Pb2SSe, 2D sheet
functional: LDA
remark: doubtful
electron effective mass m*: 0.12 m0

Ge5Si4Sn (space group Imm2), shear strain of +4.5% between the [100] and [001] directions
functional: PBEsol
remark: doubtful: the gap is so narrow that the bands may be crossed or inverted
computed minimum direct band gap: 0.167 eV

CoFe5Mn2 (space group P4mm)
functional: MEAM (force field)
lowest zone-center optical phonon frequency (negative if imaginary): 103.5 cm^-1

Pt2Se6Ti (space group C2/m)
functional: MGGAC
absorption edge at α = 10 μm⁻¹: 1.151 eV
reflectance R at λ = 589 nm: 41.83 %
refractive index at 589 nm: 4.125
extinction coefficient at 589 nm: 1.450
refractive index at 193 nm: 1.598
extinction coefficient at 193 nm: 1.145